First-principles data

Zn$_3$Al$_2$Ge$_3$P$_8$ in P$\bar{4}$, No. 81 | DFT (r2SCAN) | net magnetization 0.00 μB/atom
Ti$_4$V$_5$MnFe$_{14}$Si$_8$ in F$\bar{4}$3m, No. 216, double counting: fixed, bands: r2scan, kelvin: 600 | r2SCAN+DMFT at 600 K with a fixed double counting (remark: with mostly assumed scattering) | paramagnetic-state power factor at 600 K from dynamical mean-field theory 6.2 μW/(cm K²) | electronic thermal conductivity κ$_e$ in the paramagnetic state at 600 K from DMFT 3.1 W m⁻¹ K⁻¹
gamma2-Mn5Al8 in R3m, double counting: fixed, bands: r2scan, kelvin: 600 | r2SCAN+DMFT at 600 K with a fixed double counting, paramagnetic, with an assumed rate for phonons | ρ$_{DMFT}$(600 K) 273 μΩ-cm | DMFT thermopower in the paramagnetic state at 600 K 10 uV/K
CrGeRuO$_6$ in P4$_2$nm, No. 102, temperature: 300 | Boltzmann equation in r2SCAN+U | average phonon linewidth-to-frequency ratio at 300 K from the Boltzmann transport equation with r2SCAN+U 0.86 % | proportion of κ$_{lat}$ due to intermode phonon tunnelling at 300 K (Boltzmann transport, r²SCAN+U) 1.39 %